Q: What does rev-vdW-DF2 give for AlCl3(ads) on Al-terminated CuAl2(001), θ phase?
A: The shortest bond from adsorbate Al to surface Al is 2.54 Å, the shortest bond from adsorbate Cl to surface Al is 2.41 Å and the longest Al-Cl bond length within the adsorbate is 2.33 Å.